Simulation summary

We ran SevenNet-l3i5 (machine-learned potential) on HfIr₈ (space group I4/mmm) and found that its bulk modulus B_0 is 304 GPa.